DFT results

formula	system	method	remark	result
amorphous oxide with a metal composition of In:Ga:Zn = 1:3:6	Zn atom (bonded to 5 O at 1.96 to 2.16 Å), quenched, defect-free, sample ID 2	DFT-r2SCAN	such values missed their lab check; a learned potential made the glass; the sign means little, as η is near 1	⁶⁷Zn C_Q 3.7 MHz; EFG asymmetry parameter η 0.91
the aqueous cleavage of the Si-F bond of Si(OSiH3)2(OH)-F (a cluster model of fluorinated SiO2) by OH⁻	3 further explicit waters, etchant at 1 mol/L, an alternative to the lowest path found, associative path	DLPNO-CCSD(T)/CBS//B3LYP-D4 plus ωB97M-V/SMD solvation	this method missed its lab check	Gibbs free energy of activation ΔG‡ at 25 °C for the greatest climb from the reactants or any previously reached minimum 76.5 kJ/mol